First-principles data

Substitutional scandium on the magnesium site in magnesium monoxide (MgO) (charge +1, atom: Mg with 6 O at 2.07 to 2.14 Å, 3.0 Å from the defect) was studied in r²SCAN ΔSCF (remark: such values missed their lab check, which had only other elements; the frozen core may make Mg's shifts 10 to 20% too large), where its Mg 2p XPS chemical shift relative to the defect-free host equals 0.45 eV, its Mg 2p BE shift due to initial-state effects, relative to the perfect lattice equals 0.47 eV and its screening contribution to the Mg 2p binding-energy shift with respect to the pristine crystal equals -0.02 eV.